Simulation summary

NbTiCN [#51]
functional: GGA-PBEsol
phonon-limited resistivity at 300 K: 28.5 μΩ cm

Al2LaScSi2 [#164]
functional: r²SCAN
phonon-limited resistivity at 300 K: 28.3 μΩ cm

NbTiBa2O6 [#225], under 6 GPa
functional: r²SCAN
phonon-limited resistivity at 300 K: 15.1 μΩ cm

Cu4RhCa [#216]
functional: GGA-PBEsol
phonon-limited resistivity at 300 K: 21.5 μΩ cm

LaTi2Zn4 [I4/mmm]
functional: GGA-PBEsol
phonon-limited resistivity at 300 K: 24.6 μΩ cm

Ga2Cu2ScCa [#164]
functional: GGA-PBEsol
phonon-limited resistivity at 300 K: 16.7 μΩ cm

MgZn6In [P-6m2], on the lattice of MgCu6In
functional: r²SCAN
phonon-limited resistivity at 300 K: 8.0 μΩ cm

SrAl2Y [Fm-3m]
functional: GGA-PBEsol
phonon-limited resistivity at 300 K: 36.5 μΩ cm

HfScN2 [#166]
functional: r²SCAN
phonon-limited resistivity at 300 K: 10.9 μΩ cm

LaCaSi2 [#38]
functional: r²SCAN
phonon-limited resistivity at 300 K: 59.9 μΩ cm

Hf2NS [P63/mmc]
functional: r²SCAN
phonon-limited resistivity at 300 K: 34.8 μΩ cm

Mo2Ta2Nb3 [#166], at the lattice parameters of Nb3W2Mo2
functional: GGA-PBEsol
phonon-limited resistivity at 300 K: 11.2 μΩ cm